DFT results

- the reaction Ni(CH3N(CH3)CH2C(CH3)O)* → Ni* + CH3N(CH3)CH2C(CH3)O* on Al-terminated Ni2Al3(10-11): harmonic transition-state theory on optB88-vdW//rev-vdW-DF2 (remark: the same calculation in rev-vdW-DF2 missed its lab check on barriers; the saddle has no imaginary mode on a rigid slab; a lower minimum than the products' lies just after the saddle; an earlier saddle may be higher) log10 of the backward rate constant in s⁻¹ (300 °C, per site at unit coverages) 2.9
- w-aluminum nitride, P_Al, net spin moment: 0 μB for charge +2, 1 μB for charge +1: HISS (remark: one charge is never the lowest (negative U); from an extrapolated curve; such barriers missed their lab check, and real ones can be far lower) classical capture barrier from the configuration-coordinate curves (electron capture at charge +2) 0.01 eV, Marcus capture barrier (electron capture at charge +2) 0.04 eV, Marcus capture barrier (hole capture at charge +1) 1.85 eV
- shorted FeCAP made of (001)-oriented Pca21 Hf0.5Zr0.5O2 and (100)-oriented, oxygen-terminated RuO2 electrodes, 8 cation planes thick, ordered alloy, rutile RuO2 strained to fit the film, abrupt single-domain model, polarization counted from cubic fluorite, with 1/2 O removed and 1/2 F added for each outermost cation at its top interface, polarized toward the top interface: PBEsol on r²SCAN+rVV10 geometries (remark: the same calculation in HSE06 missed its lab check; an electrode reconstructed) electron barrier (interface that the polarization points away from) 3.12 eV, electron barrier (interface that the polarization points toward) 1.86 eV, hole barrier (interface that the polarization points away from) 0.91 eV, hole barrier (interface that the polarization points toward) 2.16 eV
- an O vacancy near the interface of SiO2 on Si0.75Ge0.25(001) strained to Si, 0.9 Å into the Si0.75Ge0.25 from interface 1, total charge 0, reaction: Si-Si + HCl → Si-Cl + H-Si: HISS (remark: one path at one site in one model; not checked against measurements) reaction energy (final less initial state) -1.25 eV